DFT (LDA) run on SiGe (010) surface (space group Pmm2), 5.9 Å slab, dangling bonds saturated with H finished: calculated band gap = 1.58 eV [experiment: Si0.5Ge0.5 (alloy, amorphous): optical gap = 1.45 eV (film, hydrogenated a-Si,Ge:H, about 50 at.% Ge, glow discharge, Tauc plot)]
DFT-PBE run on NiAs-type CrTe (space group P63/mmc), (10-10) surface, 14.3 Å film finished: magnetic moment = 1.97 μB/atom
SCAN run on Ga3PSb2 (010) surface (space group Imm2), 12.7 Å thick (remark: doubtful: it includes the strain energy of another functional's geometry) finished: surface energy = 0.59 J/m2
DFT-PBEsol run on HfZrGeTiO8 (space group I-4), niobium atom occupying a hafnium lattice site, sublattice concentration 1/4 (remark: doubtful) finished: largest spin moment on one atom = 0.499 μB
PW91 run on HfTiO4 (space group P-421m) finished: calculated widest gap near the Fermi level = 2.405 eV, calculated gap between filled and empty levels = 2.405 eV [experiment: HfTiO4 (orthorhombic, Pbcn): optical gap = 3.42 eV (film, as deposited, indirect allowed transition, XPS Hf:Ti 0.48:0.52, optical absorption)]
DFT-PBE run on BaMoAs2O8 (space group C2/m) (remark: doubtful: it includes the strain energy of another functional's geometry) finished: formation energy = -1.66 eV/atom
DFT-PBEsol run on CaPbTe2 (11-20) surface (space group R-3m), 9.0 Å thick finished: mean distance to the nearest neighbour = 3.048 Å, distance between the film's outermost nuclei = 7.015 Å, shortest distance between two atoms = 3.029 Å
DFT-PBEsol run on D03 Mg3La, calcium atom occupying a lanthanum lattice site, sublattice concentration 1/8 finished: lattice constant a = 7.426 Å, mean distance from the doped site to its 8 nearest neighbours = 3.176 Å, change in volume per atom = -0.011 %
vdW-DF2 run on Cu2ZnSnS4 (space group I-4), Au substituting for Zn, 1 in 4 (remark: doubtful: it includes the strain energy of another functional's geometry) finished: substitution energy = 2.52 eV
DFT (r2SCAN) run on RuAl2 (100) surface (space group I4/mmm), 9.4 Å thick finished: mean distance to the nearest neighbour = 2.548 Å, distance between the film's outermost nuclei = 7.736 Å, shortest distance between two atoms = 2.473 Å
DFT (r2SCAN) run on TiCrAlC (10-10) surface (space group P-3m1), 7.7 Å thick (remark: doubtful: it includes the strain energy of another functional's geometry) finished: surface energy = 2.94 J/m2
HSE06+D3(BJ) run on zinc blende aluminum arsenide finished: calculated widest gap near the Fermi level = 2.122 eV, calculated gap between filled and empty levels = 2.122 eV [experiment: band gap = 2.16 eV (298 K)]
DFT-PBE run on K2TaNbO6 (space group Fm-3m), calcium atom occupying a potassium lattice site, sublattice concentration 1/6 finished: lattice constant a = 8.049 Å, mean distance from the doped site to its 12 nearest neighbours = 2.792 Å, change in volume per atom = -0.195 %
DFT-PBE run on L10 MnGa (110) surface, 13.4 Å thick finished: work function = 4.55 eV
WC run on HZO (110) surface (space group I4_1/a), 7.2 Å thick finished: electron affinity = 2.42 eV
DFT (LDA) run on rhombohedral chromium tribromide, atomically thin sheet, 1-layer-thick film finished: ionization potential = 6.31 eV
GLLB-SC run on orthorhombic tin selenide (space group Pnma), atomically thin sheet, 3 monolayers (remark: doubtful) finished: hole mass (harmonic mean over directions) = 0.309 m_e
SevenNet-l3i5 (machine-learned potential) run on GeHfN2O (space group Cm) finished: formation energy = -1.33 eV/atom
r²SCAN+D4 run on Ga2TeSe (space group R3m), atomically thin sheet, 2 monolayers (remark: doubtful) finished: electron affinity = 3.70 eV
DFT-PBE run on silicon carbide (space group P3m1), phosphorus atom occupying a carbon lattice site (site 2 of 5), sublattice concentration 1/20 finished: lattice constant a = 3.124 Å, lattice constant c = 12.78 Å, mean distance from the doped site to its 4 nearest neighbours = 2.167 Å, change in volume per atom = 2.909 %
PET-MAD-S 1.6 (machine-learned potential) run on HgZrS3 (space group R-3c) finished: formation energy = -1.11 eV/atom
revPBE run on MgZn7O8 (space group P3m1), neutral Zn vacancy (site 6 of 7), 48-atom cell, from the pure elements (remark: doubtful: it includes the strain energy of another functional's geometry) finished: formation energy = 5.71 eV
DFT (LDA) run on α-nickel(II) sulfide finished: density of states within about 0.4 eV of the Fermi level = 0.676 states/eV per atom
WC run on TaNiSi (space group F-43m) (remark: doubtful: it includes the strain energy of another functional's geometry) finished: formation energy = -0.37 eV/atom